DFT results

Compound & Space group & System & Theory & Remark & Result \\
\hline
ScGeO & P4/nmm & point defect N_O, substitution level 1/8 & OFR2 & doubtful & DOS near EF (about ±0.4 eV) 0.194 states/eV per atom \\
PtNi3Si5 & P3m1 & - & r²SCAN & - & lattice constant a 3.745 Å; unit-cell parameter c 9.890 Å \\
Cu4TiTe4 & I-42m & - & B3LYP & - & calculated largest energy gap near the Fermi level 2.022 eV; calculated energy of the lowest unoccupied state relative to the highest occupied state 2.022 eV \\
WCo4Al & P-3m1 & - & r²SCAN & - & DOS near EF (about ±0.4 eV) 0.940 states/eV per atom; near-EF spin polarization -40.49 %; maximum site-projected spin moment 1.856 μ_B \\